DFT results

[r2SCAN] Ca3Al4Si2 (P-62m): volume-normalized absorption cross section of a small nanosphere in water (400–700 nm) = 13 μm²/μm³, volume-normalized absorption cross section of a small nanosphere in water (700–1350 nm) = 4.4 μm²/μm³
[r2SCAN] CaPd6Ga4 (P-6m2): volume-normalized absorption cross section of a small nanosphere in water (400–700 nm) = 19 μm²/μm³, volume-normalized absorption cross section of a small nanosphere in water (700–1350 nm) = 5.0 μm²/μm³
[r2SCAN] Ba3Ga5 (P63/mmc): volume-normalized absorption cross section of a small nanosphere in water (400–700 nm) = 13 μm²/μm³, volume-normalized absorption cross section of a small nanosphere in water (700–1350 nm) = 5.2 μm²/μm³
[r2SCAN] YFe2C2 (Fddd): volume-normalized absorption cross section of a small nanosphere in water (400–700 nm) = 16 μm²/μm³, volume-normalized absorption cross section of a small nanosphere in water (700–1350 nm) = 4.8 μm²/μm³
[r2SCAN] Pt8ZnAl2 (C2/m): volume-normalized absorption cross section of a small nanosphere in water (400–700 nm) = 15 μm²/μm³, volume-normalized absorption cross section of a small nanosphere in water (700–1350 nm) = 3.9 μm²/μm³
[r2SCAN] Ca3RuGa3Ge2 (P-62m): volume-normalized absorption cross section of a small nanosphere in water (400–700 nm) = 14 μm²/μm³, volume-normalized absorption cross section of a small nanosphere in water (700–1350 nm) = 6.3 μm²/μm³
[r2SCAN] PdSe (P42/mmc): volume-normalized absorption cross section of a small nanosphere in water (400–700 nm) = 15 μm²/μm³, volume-normalized absorption cross section of a small nanosphere in water (700–1350 nm) = 2.0 μm²/μm³
[r2SCAN+rVV10] PtTi2Se6 (C2/m): volume-normalized absorption cross section of a small nanosphere in water (400–700 nm) = 10 μm²/μm³, volume-normalized absorption cross section of a small nanosphere in water (700–1350 nm) = 4.2 μm²/μm³
[r2SCAN] NiCuAl2 (Fm-3m): volume-normalized absorption cross section of a small nanosphere in water (400–700 nm) = 12 μm²/μm³, volume-normalized absorption cross section of a small nanosphere in water (700–1350 nm) = 8.4 μm²/μm³
[r2SCAN+rVV10] Y8AsP3Te3 (R-3m): volume-normalized absorption cross section of a small nanosphere in water (400–700 nm) = 13 μm²/μm³, volume-normalized absorption cross section of a small nanosphere in water (700–1350 nm) = 15 μm²/μm³
[r2SCAN] Zr2IrGa3 (Cm): volume-normalized absorption cross section of a small nanosphere in water (400–700 nm) = 12 μm²/μm³, volume-normalized absorption cross section of a small nanosphere in water (700–1350 nm) = 5.0 μm²/μm³
[r2SCAN] LaCuAg2 (C2/c): volume-normalized absorption cross section of a small nanosphere in water (400–700 nm) = 20 μm²/μm³, volume-normalized absorption cross section of a small nanosphere in water (700–1350 nm) = 6.8 μm²/μm³
[r2SCAN] BaY4Au5 (P4/mmm): volume-normalized absorption cross section of a small nanosphere in water (400–700 nm) = 29 μm²/μm³, volume-normalized absorption cross section of a small nanosphere in water (700–1350 nm) = 7.2 μm²/μm³
[r2SCAN] Fe2Ni (Cmcm): volume-normalized absorption cross section of a small nanosphere in water (400–700 nm) = 15 μm²/μm³, volume-normalized absorption cross section of a small nanosphere in water (700–1350 nm) = 5.5 μm²/μm³
[r2SCAN] LaY2Cu2Al7 (R-3m): volume-normalized absorption cross section of a small nanosphere in water (400–700 nm) = 12 μm²/μm³, volume-normalized absorption cross section of a small nanosphere in water (700–1350 nm) = 3.8 μm²/μm³
[r2SCAN] Zr2PbC MAX phase: volume-normalized absorption cross section of a small nanosphere in water (400–700 nm) = 14 μm²/μm³, volume-normalized absorption cross section of a small nanosphere in water (700–1350 nm) = 6.5 μm²/μm³